Simulation summary

r2SCAN-D4/SMD//B3LYP-D4 run on Si–O bond cleavage in SiF3-OSiH3 (a cluster model of SiO2) by H3PO4 in aqueous solution, 1 further explicit water, etchant at 1 mol/L, associative path (remark: this method missed its lab check; in ωB97M-V/SMD it lies below a neighboring minimum, so is no barrier from that side) finished: activation free energy from the separated reactants to the first transition state (Si–O bond formation) at 25 °C = 21.7 kJ mol⁻¹, Gibbs free energy change at 25 °C from the isolated reactants to the third transition state (transfer of hydrogen) = 25.7 kJ mol⁻¹
LC-ωPBE-D3(BJ)/SMD//B3LYP-D4 run on Si-O bond scission in Si(OH)3-OHf(OH)3 (Hf silicate cluster model) by aqueous F⁻, 3 further explicit waters, etchant at 1 mol/L, associative path (remark: this method missed its lab check; includes the metal's uptake of water; the metal may hold too few waters; forms with a further bridge, which can be much lower, were left out) finished: activation free energy from the separated reactants to the first transition state (Si–F bond formation) at 25 °C = 2.6 kJ mol⁻¹, Gibbs free energy at 25 °C of adduct intermediate Int1 referenced to the infinitely separated reactants = -3.8 kJ mol⁻¹, G_rel of the 2nd TS (2 H transfers, T = 25 °C, zero at isolated reactants) = 20.8 kJ mol⁻¹, Gibbs free energy change from the separated reactants to the second intermediate, an adduct, at 25 °C = -9.2 kJ mol⁻¹, G_rel of the 3rd TS (Si-O bond-breaking step, T = 25 °C, zero at isolated reactants) = 11.3 kJ mol⁻¹
PBE0-D3(BJ)/SMD//B3LYP-D4 run on oxidation of the Ge–Si bond in GeH2(OH)-SiH3 (a cluster model of SiGe) by aqueous H2O2 in the presence of HCl, 3 further explicit waters, etchant at 1 mol/L, its parts already together, multistep oxidation (remark: this method missed its lab check; in ωB97M-V/SMD it lies below a neighboring minimum, so is no barrier from that side) finished: ΔG‡(TS1) vs. separated reactants (Si–O formation + H transfer, 25 °C) = 58.7 kJ mol⁻¹
PBE0-D3(BJ)/SMD//B3LYP-D4 run on aqueous cleavage of the Al-O bond of [Al(OH)3-OSi(OH)3]⁻ (a cluster model of a silicate of Al) by H2O2 (keeping its O-O bond), 3 further explicit waters, etchant at 1 mol/L, a path on which the metal first binds the new group (remark: this method missed its lab check; includes the metal's uptake of water; the metal may hold too few waters; forms with a further bridge, which can be much lower, were left out) finished: ΔG‡(TS1) vs. separated reactants (Al–O formation + H transfer, 25 °C) = 50.7 kJ mol⁻¹
PBE0-D3(BJ)/SMD//B3LYP-D4 run on aqueous Si-Si bond oxidation reaction Si(SiH3)2(OH)-SiH3 + H2O2 (cluster model of silicon), 4 further explicit waters, etchant at 1 mol/L, multistep oxidation (remark: this method missed its lab check; in ωB97M-V/SMD it lies below a neighboring minimum, so is no barrier from that side) finished: ΔG‡(TS1) vs. separated reactants (Si–O formation + H transfer, 25 °C) = 72.0 kJ mol⁻¹
LC-ωPBE-D3(BJ)/SMD//B3LYP-D4 run on oxidation reaction between H2O2(aq) and the silicon-carbon bond of Si(OSiH3)2(OH)-CH3 (cluster representation of a low-permittivity organosilicate), 3 further explicit waters, etchant at 1 mol/L, multistep oxidation (remark: this method missed its lab check; in ωB97M-V/SMD it lies below a neighboring minimum, so is no barrier from that side) finished: ΔG‡(TS1) relative to separated reactants (Si–O formation + 2 H transfers, 25 °C) = 98.9 kJ mol⁻¹
r2SCAN-D4/SMD//B3LYP-D4 run on aqueous HF2⁻ cleavage of edge-site SiH-H (Si-H bond) on a 10-atom Si cage with H capping as on a (100) face, a cluster model of silicon, 3 further explicit waters, etchant at 1 mol/L, associative path (remark: this method missed its lab check) finished: ΔG‡(TS1) relative to separated reactants (Si–F formation + 2 H transfers, 25 °C) = 63.7 kJ mol⁻¹
PBE0-D3(BJ)/SMD//B3LYP-D4 run on hydrolytic cleavage of the silicon–carbon bond of the low-k organosilicate model compound Si(OH)3-CH3 by H3O⁺ in aqueous acid, 4 further explicit waters, etchant at 1 mol/L, dissociative path (remark: this method missed its lab check; a structure keeps a stray imaginary mode; probably too high, as the hydronium must stay beside the bond) finished: Gibbs energy of the first transition state relative to the separated reactants (Si-C breaks and H transfer, 25 °C) = 159.9 kJ/mol